DFT results

According to r²SCAN, S on As's site next to a vacancy of As in zinc-blende GaAs (F-43m) (net spin 0 μB at charge 0 and 1 μB at charge -1) (remark: the same atoms are lower as another defect; it has rearranged away from the named sites; such values missed their lab check) has an E_rel (q = -1, from the q = 0 geometry) of 0.78 eV.